DFT results

| formula | symmetry | theory | VB1–VB2 splitting in the spin channel of the VBM [eV] |
|---|---|---|---|
| CrO(PO₄) | Cc | r²SCAN+U | 0.06 |